DFT results

diamond cubic Si, (Sn_Si–S_Si) defect complex, in its lowest form at each charge / HSE06 hybrid DFT / P_min (q = +2, EF at VBM), lowest principal value of the elastic dipole tensor Pij (P > 0 for expansion) 6.7 eV / intermediate principal value of the force dipole tensor (elastic dipole, positive for dilation of the crystal) in the +2 charge state, EF at the valence band top 7.0 eV / maximum principal elastic dipole, charge +2, EF − E_VBM = 0 (positive for expansion) 7.0 eV
wurtzite AlN [P63mc], C on N's site next to C on N's site, in its lowest form at each charge / HSE06 hybrid DFT (remark: the spin is unsure; not checked against measurements) / P_min (q = +2, EF at VBM), lowest principal value of the elastic dipole tensor Pij (P > 0 for expansion) 7.7 eV / intermediate principal value of the force dipole tensor (elastic dipole, positive for dilation of the crystal) in the +2 charge state, EF at the valence band top 12.5 eV / maximum principal elastic dipole, charge +2, EF − E_VBM = 0 (positive for expansion) 24.1 eV
ZrSiO₄ [I4₁/amd], Cᵢ center, in the lowest form on its migration path / HSE06 hybrid DFT (remark: a rival form or path lies close; not checked against measurements) / P_min (q = -2, EF at VBM), lowest principal value of the elastic dipole tensor Pij (P > 0 for expansion) 11.6 eV / intermediate principal value of the force dipole tensor (elastic dipole, positive for dilation of the crystal) in the -2 charge state, EF at the valence band top 16.0 eV / maximum principal elastic dipole, charge -2, EF − E_VBM = 0 (positive for expansion) 23.4 eV
cubic diamond (C), (Hᵢ–Sn_C) defect complex, in its lowest form at each charge / HSE06 hybrid DFT / P_min (q = +1, EF at VBM), lowest principal value of the elastic dipole tensor Pij (P > 0 for expansion) 43.3 eV / intermediate principal value of the force dipole tensor (elastic dipole, positive for dilation of the crystal) in the +1 charge state, EF at the valence band top 60.4 eV / maximum principal elastic dipole, charge +1, EF − E_VBM = 0 (positive for expansion) 60.4 eV